{"compound": "CsRb2Na15As6", "space_group": "P31m", "method": "AM05", "formation enthalpy [eV/atom]": -0.32}
{"compound": "triclinic Nb4Ni2S8SeTe3", "space_group": "P1", "method": "PET-OMat-S (machine-learned potential)", "remark": "doubtful: it includes the strain energy of another functional's geometry", "formation enthalpy [eV/atom]": -0.69}
{"compound": "BiIn2SbTe6", "space_group": "Pm", "system": "sheet, 1 layer", "method": "r²SCAN+D3(BJ)", "formation enthalpy [eV/atom]": -0.23}
{"compound": "monoclinic Ba2PbSn3Te6", "space_group": "Cm", "method": "r²SCAN", "formation enthalpy [eV/atom]": -0.87}
{"compound": "orthorhombic barium chromate", "space_group": "Cmcm", "method": "PBEsol", "formation enthalpy [eV/atom]": -2.48, "measured": "BaCrO4 (Pnma): formation enthalpy -1428 kJ/mol (298 K)"}
{"compound": "tetragonal Nb2Pd", "space_group": "I4/mcm", "method": "r²SCAN", "formation enthalpy [eV/atom]": -0.08}
{"compound": "monoclinic AsIn5N2Sb2", "space_group": "Cm", "method": "N12", "remark": "doubtful: it includes the strain energy of another functional's geometry", "formation enthalpy [eV/atom]": 0.21}
{"compound": "tetragonal CuPt2", "space_group": "I4/mmm", "method": "SCAN+rVV10", "remark": "doubtful: it includes the strain energy of another functional's geometry", "formation enthalpy [eV/atom]": -0.12}
{"compound": "monoclinic Cl5CoLa4", "space_group": "C2/m", "method": "PBEsol", "formation enthalpy [eV/atom]": -1.70}
{"compound": "rhombohedral I3InK", "space_group": "R3", "method": "LDA", "remark": "doubtful: it includes the strain energy of another functional's geometry", "formation enthalpy [eV/atom]": -1.12}
{"compound": "orthorhombic Al2LuNi", "space_group": "Cmcm", "method": "PBEsol", "formation enthalpy [eV/atom]": -0.66}
{"compound": "hexagonal Ge2NiY6", "space_group": "P-62m", "method": "MACE-MPA-0 (machine-learned potential)", "formation enthalpy [eV/atom]": -0.53}
{"compound": "monoclinic ordered SrAs2.5P0.5", "space_group": "Cm", "method": "MACE-MPA-0 (machine-learned potential)", "formation enthalpy [eV/atom]": -0.61}
{"compound": "orthorhombic germania", "space_group": "Ibam", "method": "PBEsol", "formation enthalpy [eV/atom]": -1.58, "measured": "GeO2 (phase not stated): formation enthalpy -580 kJ/mol (298 K)"}
{"compound": "orthorhombic AlCuNi", "space_group": "Cmcm", "method": "HSE06", "remark": "doubtful: it includes the strain energy of another functional's geometry", "formation enthalpy [eV/atom]": -0.44}
{"compound": "SrPb3Sb2O", "space_group": "Imm2", "method": "PBEsol", "formation enthalpy [eV/atom]": -0.64}
{"compound": "monoclinic tantalum ditelluride", "space_group": "C2/m", "method": "rVV10", "formation enthalpy [eV/atom]": -0.28}
{"compound": "orthorhombic AlHf2Ru4Ti", "space_group": "Pmmm", "method": "PBEsol", "formation enthalpy [eV/atom]": -0.73}
{"compound": "tetragonal SiTaZr", "space_group": "I4/mmm", "method": "r²SCAN+SOC", "formation enthalpy [eV/atom]": -0.77}
{"compound": "rhombohedral Br6Ga2Ra", "space_group": "R3", "system": "sheet, 1 layer", "method": "rev-vdW-DF2", "remark": "doubtful: it includes the strain energy of another functional's geometry", "formation enthalpy [eV/atom]": -1.39}
{"compound": "monoclinic Al7Ti3", "space_group": "C2/m", "method": "r²SCAN", "formation enthalpy [eV/atom]": -0.45}
{"compound": "Ni2AuCuSn4", "space_group": "P-3m1", "method": "MACE-MPA-0 (machine-learned potential)", "formation enthalpy [eV/atom]": -0.19}
{"compound": "NiAuSnSb", "space_group": "P3m1", "method": "r²SCAN", "formation enthalpy [eV/atom]": -0.18}
{"compound": "monoclinic Mo2NbSSe5", "space_group": "Cm", "method": "r²SCAN+D3(BJ)", "formation enthalpy [eV/atom]": -0.88}